DFT results

amorphous NbTaO$_5$/4H-SiC stack
functional: r2SCAN with hybrid band edges
remark: a learned potential made the glass; this method failed a lab check: barrier for electrons
electron barrier: 0.054 eV

NbAs (001)/Ge$_2$ON$_2$ (010) interface
functional: r2SCAN+rVV10 with HSE06 band edges
remark: this method failed a lab check: a barrier's change between two metals on one substrate
electron barrier: 2.12 eV
hole barrier: 2.34 eV

In in place of Si at the interface of TiSi(101) on Si(001), 1.69×10¹⁴ per cm²
functional: DFT-HSE06
remark: an idealized interface; the same calculation in r2SCAN failed its lab check
electron barrier: 0.63 eV
hole barrier: 0.53 eV

Sn/GaAs (100)
functional: r2SCAN with HSE06 band edges
remark: this method failed a lab check: a barrier's change between two contacts on one III–V crystal; this method failed a lab check: a barrier's change between two nitrides or other such compounds on Si or Ge
electron barrier: 0.54 eV
hole barrier: 0.68 eV
observed: Sn on GaAs: Schottky barrier for electrons = 0.82 eV (single crystal, (110) face, n-type, clean surface, C/V)

YPt$_3$/Si (110)
functional: r2SCAN with HSE06 band edges
remark: this method failed its lab check
electron barrier: 0.65 eV
hole barrier: 0.47 eV

amorphous Hf$_{0.6}$La$_{0.4}$O$_{1.31}$N$_{0.33}$/GaN stack
functional: r2SCAN with hybrid band edges
remark: a learned potential made the glass; this method failed a lab check: barrier for electrons
electron barrier: 1.459 eV

YIn3 on ZnO(0001)
functional: r2SCAN with HSE06 band edges
remark: this method failed its lab check
electron barrier: -0.66 eV
hole barrier: 3.16 eV

Lu/InGaP$_2$ (110)
functional: r2SCAN with HSE06 band edges
remark: this method failed a lab check: a barrier's change between two contacts on one III–V crystal; this method failed a lab check: a barrier's change between two nitrides or other such compounds on Si or Ge
electron barrier: 0.69 eV
hole barrier: 1.05 eV

P63/mmc ZrNi3(0001) on P21/m HfSe3(001)
functional: r2SCAN+rVV10 with HSE06 band edges
remark: this method failed a lab check: a barrier's change between two metals on one substrate
electron barrier: 0.00 eV
hole barrier: 0.83 eV

Ag$_3$Sn (001)/BaHCl (001) interface
functional: r2SCAN+rVV10 with HSE06 band edges
remark: this method failed a lab check: a barrier's change between two metals on one substrate
electron barrier: 2.28 eV
hole barrier: 2.16 eV

Fm-3m NiSi2(111) on P42/mnm MgSb2O6(001)
functional: r2SCAN+rVV10 with HSE06 band edges
remark: this method failed a lab check: a barrier's change between two metals on one substrate
electron barrier: 0.08 eV
hole barrier: 3.19 eV

Cr (110)–Mg-terminated cubic perovskite-type KMgF$_3$ (001) interface
functional: r2SCAN+rVV10 with HSE06 band edges
electron barrier: 3.72 eV

RhSn$_2$/BAs (110)
functional: r2SCAN with HSE06 band edges
remark: this method failed its lab check
electron barrier: 1.51 eV
hole barrier: 0.25 eV

NiZn/Ge (110)
functional: r2SCAN with HSE06 band edges
remark: this method failed its lab check
electron barrier: 0.41 eV
hole barrier: 0.24 eV

RuB2 on 4H-SiC(0001)
functional: r2SCAN with HSE06 band edges
remark: this method failed its lab check
electron barrier: 2.02 eV
hole barrier: 1.12 eV

R-3m PtTe(0001) on P-4m2 HgCdTe2(001) [zincblende (100)]
functional: r2SCAN+rVV10 with HSE06 band edges
remark: this method failed a lab check: a barrier's change between two metals on one substrate
electron barrier: 0.11 eV
hole barrier: 0.32 eV